Simulation summary

orthorhombic Ag<sub>3</sub>NbS<sub>2</sub>Te<sub>2</sub> (Cmm2, no. 35)
functional: r2SCAN + spin-orbit coupling
valence spin splitting: 22 meV
valence spin splitting coefficient α: 0.39 eV Å
conduction spin splitting: 0.00 meV
conduction spin splitting coefficient α: 0.07 eV Å

rhombohedral GaGeNi<sub>2</sub>O<sub>6</sub> (R3, no. 146)
functional: r2SCAN+U
magnetisation: 0.37 T

triclinic AlPS<sub>2</sub>Se<sub>2</sub> (P1, no. 1)
functional: r2SCAN + spin-orbit coupling
valence spin splitting: 10 meV
valence spin splitting coefficient α: 0.13 eV Å
conduction spin splitting: 0.00 meV

Y2Sb (P4/nmm)
functional: r2SCAN+rVV10
calculated band gap with spin-orbit coupling: 0.00 eV

tetragonal AuLa<sub>2</sub>Pd<sub>3</sub>Zn<sub>4</sub> (P-4m2, no. 115)
functional: r2SCAN
resistivity times mean free path along worst axis: 21.3 ×10⁻¹⁶ Ω m²

triclinic C<sub>15</sub>H<sub>17</sub>N<sub>5</sub>O<sub>2</sub> (P-1, no. 2)
functional: r2SCAN+rVV10
nearest neighbours (C–H): 1.08 Å
nearest neighbours (C–O): 1.22 Å
nearest neighbours (N–N): 1.30 Å
nearest neighbours (C–N): 1.31 Å
nearest neighbours (C–C): 1.38 Å

orthorhombic CaO<sub>3</sub>Zr (Cmcm, no. 63)
functional: HSE06
calculated least direct gap: 5.21 eV
calculated band gap with spin-orbit coupling: 5.20 eV

tetragonal FGdSe (P4/nmm, no. 129)
functional: r2SCAN
largest spin moment within a sphere: 6.93 μB

cubic AlNi<sub>7</sub> (Fm-3m, no. 225)
functional: r2SCAN
states at the Fermi level per eV per atom of its element (Ni 3d): 1.04
states at the Fermi level per eV per atom of its element (Al 3p): 0.17

orthorhombic Ir<sub>5</sub>RhTi<sub>2</sub> (Amm2, no. 38)
functional: r2SCAN
reflectance (450 nm): 66 %
reflectance (550 nm): 61 %
reflectance (633 nm): 58 %
reflectance (650 nm): 58 %

monoclinic Cl<sub>5</sub>CsMnZn (C2/c, no. 15)
functional: r2SCAN+U+rVV10
formation energy: -1.70 eV/atom

ZnFeSnF6 (C2)
functional: HSE06
calculated least direct gap: 3.52 eV
calculated band gap with spin-orbit coupling: 3.36 eV